First-principles data

rock-salt CrN [Fm-3m]
functional: LDA (VWN)
remark: not the ground state
total magnetic moment per atom: 0.7 μB/atom

B3InP4 [P-4m2]
functional: MACE-MPA-0 (machine-learned potential)
E_form: -0.2 eV atom⁻¹

Hf4TiCN4 [R3m], -0.75% [11-20] uniaxial strain
functional: SevenNet-l3i5 (machine-learned potential)
V/N: 11 Å^3/atom

TiNb2TaO8 [Pm], (010) in-plane biaxial strain of +1.2%
functional: DFT (PBE)
remark: doubtful
electronic density of states near the Fermi level (within about 0.4 eV): 0.474 states/eV per atom
degree of spin polarisation around EF: 6.52 %
largest atomic spin magnetic moment: 0.136 μ_B
strain energy: 2.939 meV/atom